HfAu2 in No. 139 (at 3 GPa) was studied in r2SCAN, where its lowest optical phonon at the zone centre (negative if imaginary) equals 98.93 cm⁻¹.
Within MACE-MPA-0 (machine-learned potential), UFe4Al in F-43m is found to have a lowest optical phonon at the zone centre (negative if imaginary) of 39.91 cm⁻¹.
Within PET-OMAD-S (machine-learned potential), Na2Hg2AsP in P-4m2 is found to have a lowest optical phonon at the zone centre (negative if imaginary) of 41.54 cm⁻¹.
Rb2PdNiH6 in P-3m1 was studied in MACE-MPA-0 (machine-learned potential), where its lowest optical phonon at the zone centre (negative if imaginary) equals 47.92 cm⁻¹.
BaNiPb2 in Cmcm was studied in PBEsol, where its lowest optical phonon at the zone centre (negative if imaginary) equals 22.56 cm⁻¹.
ZrIr2SiGe in No. 107 was studied in PET-OMat-S (machine-learned potential), where its lowest optical phonon at the zone centre (negative if imaginary) equals 29.14 cm⁻¹.
Within PET-OMat-S (machine-learned potential), Rb3TaSeTe3 in No. 160 is found to have a lowest optical phonon at the zone centre (negative if imaginary) of 31.11 cm⁻¹.
Within rVV10, C6H6N2OSe2 in P21 is found to have a lowest optical phonon at the zone centre (negative if imaginary) of 37.97 cm⁻¹.
CO2 in Pbcn (-2.25% biaxial strain in the (100) plane, other dimensions held) was studied in HSE06+D3, where its lowest optical phonon at the zone centre (negative if imaginary) equals 21.53 cm⁻¹.
CdHgZn2Te4 in No. 8 was studied in PET-OMat-S (machine-learned potential), where its lowest optical phonon at the zone centre (negative if imaginary) equals 22.46 cm⁻¹.
Within r²SCAN+D3(BJ), C14H30Cl2N4O8 in No. 1 (at 2 GPa) is found to have a lowest optical phonon at the zone centre (negative if imaginary) of 40.72 cm⁻¹.
Within MACE-MPA-0 (machine-learned potential), MgWN2 in No. 194 is found to have a lowest optical phonon at the zone centre (negative if imaginary) of 48.79 cm⁻¹.
SnGe3 in P-4m2 was studied in LDA, where its lowest optical phonon at the zone centre (negative if imaginary) equals 59.20 cm⁻¹.
Sr3Hf2S7 in I4/mmm was studied in PET-OMat-S (machine-learned potential), where its lowest optical phonon at the zone centre (negative if imaginary) equals -61.12 cm⁻¹.
Within PET-OMat-S (machine-learned potential), Co9ZnGa2 in P4/mmm is found to have a lowest optical phonon at the zone centre (negative if imaginary) of 84.53 cm⁻¹.
Within PBEsol, GaAl2PAs2 in No. 44 (-2% biaxial strain in the (100) plane) is found to have a lowest optical phonon at the zone centre (negative if imaginary) of 87.56 cm⁻¹, a mean electronic relative permittivity of 9.993 and a long-wavelength refractive index (mean over directions) of 3.161.
Within MACE-MPA-0 (machine-learned potential), CsHfI3 in No. 194 is found to have a lowest optical phonon at the zone centre (negative if imaginary) of -34.08 cm⁻¹.
Within PBEsol, La3In3Se2S4 in No. 1 is found to have a lowest optical phonon at the zone centre (negative if imaginary) of 36.91 cm⁻¹.
Ba2HFBr2 in No. 115 was studied in PET-MAD-S 1.6 (machine-learned potential), where its lowest optical phonon at the zone centre (negative if imaginary) equals 73.91 cm⁻¹.
Within SevenNet-l3i5 (machine-learned potential), Y2MnIr4As3 in No. 115 (remark: not the ground state; doubtful: it relaxed to a cell whose proportions differ from the given one's by over 8%) is found to have a lowest optical phonon at the zone centre (negative if imaginary) of 44.00 cm⁻¹.
Within PBEsol, Sc2FeGaC in No. 123 is found to have a lowest optical phonon at the zone centre (negative if imaginary) of 54.64 cm⁻¹.
Within LDA+U, double perovskite Ba2MnWO6 in No. 225 (remark: not the ground state) is found to have a lowest optical phonon at the zone centre (negative if imaginary) of 75.20 cm⁻¹.
Within PET-OMAD-S (machine-learned potential), WCd6 in No. 225 is found to have a lowest optical phonon at the zone centre (negative if imaginary) of 37.29 cm⁻¹.
Within r²SCAN+D3(BJ), C6H4BrNO in No. 4 is found to have a lowest optical phonon at the zone centre (negative if imaginary) of 31.44 cm⁻¹.
In4GaPAs4 in No. 44 was studied in PBEsol, where its lowest optical phonon at the zone centre (negative if imaginary) equals 44.39 cm⁻¹.
SrLi2Pt in No. 63 was studied in PBEsol, where its lowest optical phonon at the zone centre (negative if imaginary) equals 40.01 cm⁻¹.
C16H8N2 in No. 2 was studied in rVV10 (remark: doubtful: the cell isn't fully relaxed), where its lowest optical phonon at the zone centre (negative if imaginary) equals 49.07 cm⁻¹.
Pb2Zn3S2Se3 in No. 44 was studied in PET-OMat-S (machine-learned potential), where its lowest optical phonon at the zone centre (negative if imaginary) equals -30.67 cm⁻¹.
Within PBEsol, TiTe3Se in No. 40 is found to have a lowest optical phonon at the zone centre (negative if imaginary) of 62.93 cm⁻¹.
Within MACE-MPA-0 (machine-learned potential), Cd8SeTe7 in Pmm2 is found to have a lowest optical phonon at the zone centre (negative if imaginary) of 25.67 cm⁻¹.
Within AM05, ZrPtPb in No. 216 is found to have a lowest optical phonon at the zone centre (negative if imaginary) of 145.9 cm⁻¹.
Ca4S3 in No. 166 was studied in LDA, where its lowest optical phonon at the zone centre (negative if imaginary) equals 76.53 cm⁻¹.